When PtSnSeS2 (C2/m) (-1.5% isotropic strain within the (010) plane) is calculated with r2SCAN+rVV10, the longest S bond length in the first coordination shell is 2.434 Å and the out-of-plane strain normal to (010) is 0.384 %.
When SnHg2TeSSe (P21) (at 1 GPa) is calculated with DFT (PBEsol) (remark: doubtful), the longest S bond length in the first coordination shell is 2.664 Å.
We ran hybrid DFT (HSE06) on CsKCd2SPo2 (Cm) (+2.4% isotropic strain within the (001) plane) and found that its longest S bond length in the first coordination shell is 2.532 Å and its out-of-plane strain normal to (001) is -2.133 %.
When selenium monosulfide (SeS) (P1) (-1.5% isotropic strain within the (010) plane) is calculated with HSE06+D3, the longest S bond length in the first coordination shell is 2.202 Å and the out-of-plane strain normal to (010) is 1.642 %.
When As4S3O (P1) (+3% isotropic strain within the (001) plane) is calculated with r2SCAN+D3(BJ), the longest S bond length in the first coordination shell is 2.352 Å and the out-of-plane strain normal to (001) is -1.820 %.
When gallium(III) sulfide (Ga2S3) (Imm2) (+1% isotropic strain within the (001) plane) is calculated with DFT (r2SCAN), the longest S bond length in the first coordination shell is 2.329 Å and the out-of-plane strain normal to (001) is -0.836 %.
We ran DFT (PBEsol) on Cu4SnGeS6 (Cm) (+1% isotropic strain within the (100) plane) and found that its longest S bond length in the first coordination shell is 2.535 Å and its out-of-plane strain normal to (100) is -0.744 %.
When Ga2Se2S (Cm) (-3% isotropic strain within the (100) plane) is calculated with r2SCAN+D3(BJ), the longest S bond length in the first coordination shell is 2.537 Å and the out-of-plane strain normal to (100) is 2.151 %.
We ran DFT (PBEsol) on NbAsS (Immm) (-1.5% strain applied along the [001] axis) and found that its longest S bond length in the first coordination shell is 2.638 Å and its average transverse strain is 0.513 %.
When tungsten thiotetrachloride (WSCl4) (P-1) (at 0.5 GPa) is calculated with r2SCAN+D3(BJ), the longest S bond length in the first coordination shell is 2.082 Å and the (V − V_0)/V_0 is -3.963 %.
We ran r2SCAN+D3(BJ) on W2MoS6 (Cm) (+1.2% isotropic strain within the (001) plane) and found that its longest S bond length in the first coordination shell is 2.412 Å and its out-of-plane strain normal to (001) is -0.344 %.
We ran DFT (r2SCAN) on Sc2S2Te (Immm) and found that its longest S bond length in the first coordination shell is 2.574 Å.
When AgSO4 (P-1) (+3% biaxial strain in the (010) plane) is calculated with DFT (r2SCAN), the longest S bond length in the first coordination shell is 1.497 Å and the out-of-plane strain normal to (010) is -3.046 %.
We ran r2SCAN+D3(BJ) on N2S3O2 (C2/c) (at 2 GPa) and found that its longest S bond length in the first coordination shell is 1.632 Å and its (V − V_0)/V_0 is -10.59 %.
When HfZrS3Te (Cm) (+1.5% isotropic strain within the (100) plane) is calculated with r2SCAN+D3(BJ), the longest S bond length in the first coordination shell is 2.595 Å and the out-of-plane strain normal to (100) is -0.698 %.
We ran DFT (r2SCAN) on Ba5SSe4 (Immm) (+1.6% strain applied along the [010] axis) and found that its longest S bond length in the first coordination shell is 3.356 Å and its average transverse strain is -0.218 %.
We ran hybrid DFT (HSE06) on Cd4S3Te (Cm) (-1% uniaxial strain along [100]) and found that its longest S bond length in the first coordination shell is 2.607 Å and its average transverse strain is 0.345 %.
When Mg2Zn2STe3 (Pmm2) (+1% strain applied along the [100] axis) is calculated with DFT (r2SCAN), the longest S bond length in the first coordination shell is 2.485 Å and the average transverse strain is -0.286 %.
When SnPtS2Se2 (C2/m) (-0.8% uniaxial strain along [001]) is calculated with r2SCAN+D3(BJ), the longest S bond length in the first coordination shell is 2.555 Å and the average transverse strain is 0.272 %.
When MgZn2S2Te (Imm2) (-1.6% strain applied along the [100] axis) is calculated with DFT (r2SCAN), the longest S bond length in the first coordination shell is 2.453 Å and the average transverse strain is 0.441 %.
We ran DFT (PBEsol) on InGaSTe (Pm) (-1% isotropic strain within the (001) plane) and found that its longest S bond length in the first coordination shell is 2.564 Å and its out-of-plane strain normal to (001) is 0.490 %.
We ran DFT (r2SCAN) on HgZnSTe (I212121) (+1.5% uniaxial strain along [001]) and found that its longest S bond length in the first coordination shell is 2.621 Å and its average transverse strain is -0.596 %.
When Sc2SSe2 (Immm) (+1.5% isotropic strain within the (001) plane) is calculated with DFT (r2SCAN), the longest S bond length in the first coordination shell is 2.617 Å and the out-of-plane strain normal to (001) is -0.909 %.
We ran DFT (r2SCAN) on Cd2Zn3S3Se2 (Imm2) and found that its longest S bond length in the first coordination shell is 2.535 Å.